Q: What does r²SCAN+rVV10 give for non-crystalline Ge<sub>41</sub>Si<sub>25</sub>Se<sub>29</sub>S<sub>5</sub> (at.%) (remark: a learned potential made the glass; this method failed its lab check; its conductivities tend to be low)?
A: The AF thermal conductivity at 100 K is 0.205 W/m·K, the AF thermal conductivity at 150 K is 0.226 W/m·K, the AF thermal conductivity at 200 K is 0.236 W/m·K, the AF thermal conductivity at 250 K is 0.241 W/m·K, the AF thermal conductivity at 400 K is 0.247 W/m·K and the AF thermal conductivity at 500 K is 0.249 W/m·K.

Task: estimate the DFT-r2SCAN result for amorphous Zr58Nb26Al16 oxide (remark: a learned potential made the glass).
Answer: static relative permittivity 20.264

Q: What does r²SCAN+rVV10 give for non-crystalline Ta<sub>2</sub>O<sub>5</sub>–SiO<sub>2</sub>–HfO<sub>2</sub>–Al<sub>2</sub>O<sub>3</sub> (27.5 mol% Ta<sub>2</sub>O<sub>5</sub>, 37.6 mol% SiO<sub>2</sub>, 28.2 mol% HfO<sub>2</sub>, 6.7 mol% Al<sub>2</sub>O<sub>3</sub>) (remark: a learned potential made the glass)?
A: The ρ is 5.985 g/cc, the elastic modulus is 86.989 GPa, the ⟨CN_cation⟩ is 5.104, the bond length (mean) is 1.899 Å and the ΔE<sub>f</sub> is -3.139 eV/atom.

Q: What does a learned potential give for non-crystalline Al<sub>2</sub>O<sub>3</sub>–SiO<sub>2</sub>–Ta<sub>2</sub>O<sub>5</sub> (38.8 mol% Al<sub>2</sub>O<sub>3</sub>, 45 mol% SiO<sub>2</sub>, 16.3 mol% Ta<sub>2</sub>O<sub>5</sub>)?
A: The ρ is 3.753 g/cc, the number density n is 72.225 atoms/nm³ and the ⟨CN_cation⟩ is 4.423.